A hydroxyl's H at interstitial H (charge -1; with two electrons trapped on metals) in non-crystalline InGaZnO4 formed by cooling at 3 kelvin per picosecond was studied in HSE06 on r²SCAN geometries (remark: such values missed their lab check, which had only other elements; a learned potential made the glass; some sites may ionize in a larger cell; some sites aren't minima in HSE06; most sites include a lasting rearrangement of the glass; most sites are probably less stable than at charge +1), where its absolute ²H quadrupole coupling constant C_Q, averaged over the 4 sites where the attached O is coordinated by 1 In and 1 Ga equals 0.272 MHz, its absolute ²H quadrupole coupling constant C_Q, averaged over the 3 sites where the attached O is coordinated by 1 In and 1 Zn equals 0.274 MHz and its absolute ²H quadrupole coupling constant C_Q, averaged over the 3 sites where the attached O is coordinated by 1 In and 2 Zn equals 0.212 MHz.